Calculated properties

r²SCAN + spin-orbit coupling gives Mo3Ir (Pm-3n) (r2SCAN structure) (remark: the lattice has imaginary phonons at 295 K in one or more functionals) a G/A (ballistic) across (001) of 0.609 ×10¹⁵ S/m², a G/A (ballistic) across (110) of 0.677 ×10¹⁵ S/m² and a G/A (ballistic) across (111) of 0.719 ×10¹⁵ S/m².
DFT (r2SCAN) predicts that La7Ni3 (P6_3mc, #186) (DFT-r2SCAN optimised crystal structure) has a G/A (ballistic) across (0001) of 0.283 ×10¹⁵ S/m², a G/A (ballistic) across (10-10) of 0.215 ×10¹⁵ S/m², a G/A (ballistic) across (11-20) of 0.218 ×10¹⁵ S/m² and a G/A (ballistic) across (10-11) of 0.260 ×10¹⁵ S/m².
LAK gives SrNiSi3 (I4mm) (r2SCAN structure) a G/A (ballistic) across (001) of 0.344 ×10¹⁵ S/m², a G/A (ballistic) across (100) of 0.513 ×10¹⁵ S/m², a G/A (ballistic) across (110) of 0.527 ×10¹⁵ S/m², a G/A (ballistic) across (101) of 0.500 ×10¹⁵ S/m² and a G/A (ballistic) across (111) of 0.520 ×10¹⁵ S/m².
LAK gives LiBi (P4/mmm, #123) (DFT-r2SCAN optimised crystal structure) a G/A (ballistic) across (001) of 0.434 ×10¹⁵ S/m², a G/A (ballistic) across (100) of 0.767 ×10¹⁵ S/m², a G/A (ballistic) across (110) of 0.867 ×10¹⁵ S/m², a G/A (ballistic) across (101) of 0.710 ×10¹⁵ S/m² and a G/A (ballistic) across (111) of 0.834 ×10¹⁵ S/m².